Calculated properties

YPtAg2 (I4/mmm) was studied in GGA-PBEsol, where its DOS within ~0.2 eV of EF equals 0.311 states/eV per atom, its average band velocity magnitude at EF equals 6.230 10⁵ m/s, its shear modulus (VRH average) equals 38.87 GPa, its modulus of elasticity (Hill average) equals 105.4 GPa, its elastic stiffness constant C11 equals 165.5 GPa and its elastic stiffness constant C12 equals 128.1 GPa.
Ru5NbTi4 (P4/mmm) was studied in r2SCAN meta-GGA, where its DOS within ~0.2 eV of EF equals 0.369 states/eV per atom.
the Co2Mo(001) surface (Cmcm) (10.2-Å-thick slab) was studied in HSE06 hybrid DFT, where its DOS within ~0.2 eV of EF equals 0.464 states/eV per atom, its spin polarisation of the electronic states near the Fermi level equals 0.11 % and its highest spin moment of any atom equals 1.932 Bohr magnetons.
The (100) surface of MgYSc (P4/nmm) (6.7 Å film) was studied in r2SCAN meta-GGA, where its DOS within ~0.2 eV of EF equals 1.477 states/eV per atom.
the InTi4MgN2(11-20) surface (P-6m2) (7.6-Å-thick slab) was studied in r2SCAN meta-GGA, where its DOS within ~0.2 eV of EF equals 0.711 states/eV per atom.
Within HSE03+SOC, the RuLaGe3(100) surface (I4mm) (8.8-Å-thick slab) is found to have a DOS within ~0.2 eV of EF of 0.408 states/eV per atom.
the CoLaC2(010) surface (Amm2) (11.3-Å-thick slab) was studied in GGA-PBEsol, where its DOS within ~0.2 eV of EF equals 0.345 states/eV per atom.
Within rev-vdW-DF2, the PdPtTeSe3(010) surface (Pc) (12.0-Å-thick slab) is found to have a DOS within ~0.2 eV of EF of 0.357 states/eV per atom.
The (010) surface of La6PtSe5 (C2/m) (12.8 Å film) was studied in r2SCAN meta-GGA, where its DOS within ~0.2 eV of EF equals 0.647 states/eV per atom.
Within GGA-PBEsol, the Nb2YB6(10-10) surface (P6/mmm) (4.7-Å-thick slab) is found to have a DOS within ~0.2 eV of EF of 0.536 states/eV per atom.
the AlPd2Sr(10-10) surface (P63/mmc) (11.3-Å-thick slab) was studied in GGA-PBEsol, where its DOS within ~0.2 eV of EF equals 0.566 states/eV per atom.
the CoLaSb2(100) surface (P4/nmm) (6.5-Å-thick slab) was studied in WC (remark: doubtful), where its DOS within ~0.2 eV of EF equals 1.075 states/eV per atom and its spin polarisation of the electronic states near the Fermi level equals -22.33 %.
the VZr2N2(110) surface (C2/m) (8.2-Å-thick slab) was studied in BEEF-vdW, where its DOS within ~0.2 eV of EF equals 0.647 states/eV per atom.
the AlAg5(010) surface (Cmmm) (18.1-Å-thick slab) was studied in HSE06 hybrid DFT (remark: doubtful), where its DOS within ~0.2 eV of EF equals 0.265 states/eV per atom.
Within DFT-LDA, Ti5Mg (P-6m2) is found to have a DOS within ~0.2 eV of EF of 1.066 states/eV per atom.
Within r2SCAN meta-GGA, the AuLaBa2(110) surface (P4mm) (8.3-Å-thick slab) is found to have a DOS within ~0.2 eV of EF of 1.395 states/eV per atom.
Experiment gives AlFe3 (D03, Fm-3m) an ordered moment of 1.46 μB (for Fe, 298 K, A site, neutron diffraction). Within r2SCAN meta-GGA, AlFe3 (P63/mmc) is found to have a DOS within ~0.2 eV of EF of 0.535 states/eV per atom, a spin polarisation of the electronic states near the Fermi level of -30.96 % and a highest spin moment of any atom of 2.615 Bohr magnetons.
Within GGA-PBEsol, the RhCa2N2(001) surface (I4/mmm) (12.2-Å-thick slab) is found to have a DOS within ~0.2 eV of EF of 0.735 states/eV per atom.
Within DFT-LDA, the PdBa2O3(001) surface (Immm) (19.8-Å-thick slab) is found to have a DOS within ~0.2 eV of EF of 0.169 states/eV per atom.
the Co4Fe(100) surface (I4/m) (9.4-Å-thick slab) was studied in r2SCAN meta-GGA, where its DOS within ~0.2 eV of EF equals 0.792 states/eV per atom, its spin polarisation of the electronic states near the Fermi level equals -68.01 % and its highest spin moment of any atom equals 3.149 Bohr magnetons.
the YAl(110) surface (Pm-3m) (7.6-Å-thick slab) was studied in r2SCAN meta-GGA, where its DOS within ~0.2 eV of EF equals 0.933 states/eV per atom.
Within r2SCAN+SOC, the (10-10) surface of Pd6Ge2Sb (P-62m) (6.2 Å film) is found to have a DOS within ~0.2 eV of EF of 0.311 states/eV per atom.
The (110) surface of TaCoAl2 (P4/mmm) (6.0 Å film) was studied in r2SCAN meta-GGA, where its DOS within ~0.2 eV of EF equals 0.401 states/eV per atom and its highest spin moment of any atom equals 1.354 Bohr magnetons.
AgAu3Sc2 (P4mm) was studied in HSEsol, where its DOS within ~0.2 eV of EF equals 0.283 states/eV per atom.